Computed values

PBEsol ΔSCF on r2SCAN+rVV10 geometries gives a surface Al atom (bonded to 3 O, and to N of the adsorbate; 0.5 Å above the adsorbate-free surface's top heavy atom) beside the adsorbed product of the step SiMe2(NMe2)2 → SiMe2(NMe2)* + NMe2* on clean α-Al2O3(0001) (coverage 0.73 per nm²) (remark: its lab check passed, but had no case like this; the product may have lower forms) an Al 2p3/2 BE shift from the substrate signal of -1.38 eV.
PBEsol ΔSCF on r2SCAN+rVV10 geometries gives a surface Al atom (bonded to 6 Ru and 3 Al, and to C and W of the adsorbate; 0.1 Å below the adsorbate-free surface's top heavy atom) beside intact adsorbed W(CO)6 on bare RuAl(110) (coverage 1.00 per nm²) (remark: its lab check passed, but had no case like this; at best metastable, as a reacted form is lower) an Al 2p3/2 BE shift from the substrate signal of 0.57 eV.
r2SCAN ΔSCF on r2SCAN+rVV10 geometries predicts that a surface Al atom (bonded to 6 Ni and 2 Al, and to N of the adsorbate; 0.2 Å above the adsorbate-free surface's top heavy atom) beside intact adsorbed aniline on clean NiAl(110) (coverage 1.08 per nm²) (remark: its lab check passed, but had no case like this) has an Al 2p3/2 BE shift from the substrate signal of 0.30 eV, an Al 2p3/2 CLS in the initial-state approximation, relative to the substrate peak of 0.43 eV and an Al 2p3/2 final-state shift vs. the substrate line of -0.13 eV.
PBEsol ΔSCF on r2SCAN+rVV10 geometries gives a surface Al atom (bonded to 3 N, and to C of the adsorbate; 0.1 Å below the adsorbate-free surface's top heavy atom) beside reacted SiMe4 (split into C3H9Si (on Al and N) and CH3 (on Al)) on clean AlN(10-10) (coverage 1.08 per nm²) (remark: its lab check passed, but had no case like this; other products may be lower) an Al 2p3/2 BE shift from the substrate signal of 0.65 eV.